First-principles data

With DFT-r2SCAN, we obtain for F substituting for N at a c-type threading screw dislocation (TSD) in GaN in #186 (Burgers vector [0001], line along [0001], lowest core structure found, one defect per 10.4 Å of line) a shortest interatomic distance to F at the core in charge state +2 of 1.93 Å, a Löwdin charge on F at the dislocation core in charge state +2 of -0.40 e, a separation between the most favourable binding site and the centre of the dislocation core in charge state +2 of 1.9 Å and an excess Voronoi volume of its most stable site in the clean dislocation core, for charge state +2 of 7.3 %.